non-crystalline SiCN hydrogenated to 39 at.% H (cell formula Si₃₆N₂₂C₂₈H₅₄), reaction Si-C + H2 → Si-H + H-C of one molecule with one Si-C bond, in the cleavage product of one 1.92 Å bond selected for a low-lying TS, attacked Si originally coordinated to 2 N and 2 C, departing C to 1 H and 3 Si at 93°, 102° and 146° relative to that bond / r2SCAN+rVV10 (remark: the glass is a bond-switching model) / distance between the attacked Si and the leaving C 3.03 angstrom / Si–H distance (attacked atom to the molecule's attacking atom) 1.47 angstrom / H(attacking)–H(transferred) distance 1.72 angstrom / C(leaving)–H(transferred) distance 1.09 angstrom